Task: estimate the HSE06 result for PbMg2ZnSeTe3 (Amm2) (remark: without LO-TO splitting).
Answer: highest Γ-point phonon frequency 221 cm⁻¹